First-principles data

crystal  space group  system  functional  remark  isotropic component of the ¹⁷⁷Hf hyperfine tensor [MHz]  ¹⁷⁷Hf dipolar HFC A_dip (A∥ = A_iso + 2A_dip) [MHz]
monoclinic hafnium oxide  P21/c  Sc substitutional on Hf adjacent to a W substitutional on Hf, charge 0, spin 1/2, about C1 symmetry, nucleus: Hf with 7 O at 2.04 to 2.29 Å, 3.39 Å from the atom with the most spin  DD-PBE0 on HSE06 geometries  hardly checked against measurements for such a metal; the isotropic part lacks core polarization  6.41  0.75